MgAg2TeSe4 (Imma) by MS-PBEl => density of states within about 0.4 eV of the Fermi level 0.291 states/eV per atom
Rb2NiAs2 (C2/c), substitutional cobalt impurity at the nickel site, 1 out of 6 by HSE => calculated widest gap near the Fermi level 1.276 eV, calculated gap between filled and empty levels 1.276 eV, net spin moment of the cell 1 μB, largest spin moment on one atom 1.343 μB
Li3LaAs2, (10-10) film, about 11 Å thick, with Na for the outermost Li by GGA-PBEsol => electron affinity 2.91 eV
IrCo3Ni2 (P3m1) by PET-OMat-S (machine-learned potential) (remark: without LO-TO splitting) => top optical phonon 290 cm-1
copper indium telluride (CuInTe2) (I-42d), substitutional gold impurity at the indium site, 1 out of 8 by r²SCAN => lattice constant a 6.197 Å, lattice constant c 12.46 Å, mean distance from the doped site to its 4 nearest neighbours 2.727 Å, change in volume per atom -1.400 %
Pt8Ni (I4/mmm) by PBEsol+SOC => net moment 0.17 μB/atom
Hf2Ge (I4/mcm), substitutional chromium impurity at the germanium site, 1 out of 8 by DFT-LDA (remark: doubtful: it includes the strain energy of another functional's geometry) => substitution energy 3.60 eV
Ti4NbN4 (I4/m) by GGA-PBEsol => volume 10.5 Å³/atom